Calculated properties

C₇H₅ClN₄ [P-1, triclinic]
functional: r²SCAN+rVV10
conduction-band density-of-states effective mass: 8.6 m₀
effective density of states in the conduction band at 300 K: 6.3e+20 cm⁻³
CB1–CB2 separation: 0.10 eV
m_h*: 3.6 m₀
m_dh*: 4.3 m₀
effective density of states in the valence band at 300 K: 2.2e+20 cm⁻³

GdIn [P4/mmm]
functional: r2SCAN
remark: metallic, and in good metals electrons carry most of the heat
Pugh's ratio B/G: 2.58
longitudinal elastic wave velocity (v_l): 3.24 km/s
shear sound velocity: 1.64 km/s
mean sound speed: 1.84 km/s
T_D: 182 K
κ_ph,min: 0.40 W/(m·K)